Simulation summary

| Formula | Space group | Functional | Mean Bader basin volume (Mo) [Å³] | Mean Bader basin volume (Co) [Å³] | Mean Bader basin volume (Ru) [Å³] |
|---|---|---|---|---|---|
| MoCo$_2$Ru | #123 | r2SCAN | 12.9 | 11.1 | 14.9 |